Crystal & Case & Functional & Remark & Result \\
\hline
isolated neutral I–Pt diatomic system & lowest-energy state found, with respect to the isolated atoms & scalar-relativistic r2SCAN & not checked against measurements & two-body interaction energy at 0.9 Å separation 529.3 eV; two-body interaction energy at 1 Å separation 335.1 eV; two-body interaction energy at 1.1 Å separation 213.1 eV \\
isolated neutral He–Kr diatomic system & lowest-energy state found, with respect to the isolated atoms & scalar-relativistic MP2 & the same calculation in r2SCAN missed its lab check on noble gases' repulsion below 80 eV & two-body interaction energy at 1.4 Å separation 7.477 eV; two-body interaction energy at 1.5 Å separation 5.401 eV; two-body interaction energy at 1.6 Å separation 3.872 eV; two-body interaction energy at 1.8 Å separation 1.948 eV; two-body interaction energy at 2 Å separation 0.954 eV; two-body interaction energy at 2.2 Å separation 0.453 eV \\
isolated neutral W–Pb diatomic system & lowest-energy state found, with respect to the isolated atoms & scalar-relativistic Hartree-Fock & not checked against measurements; lacks spin-orbit coupling, which matters here & two-body interaction energy at 2 Å separation 6.574 eV; two-body interaction energy at 2.2 Å separation 2.742 eV; two-body interaction energy at 2.4 Å separation 1.012 eV; two-body interaction energy at 2.6 Å separation 0.164 eV \\
isolated neutral Ni–In diatomic system & lowest-energy state found, with respect to the isolated atoms & scalar-relativistic LDA & not checked against measurements & two-body interaction energy at 0.3 Å separation 8578.2 eV; two-body interaction energy at 0.35 Å separation 5767.6 eV; two-body interaction energy at 0.4 Å separation 4012.6 eV; two-body interaction energy at 0.45 Å separation 2893.2 eV; two-body interaction energy at 0.5 Å separation 2083.1 eV; two-body interaction energy at 0.6 Å separation 1094.5 eV \\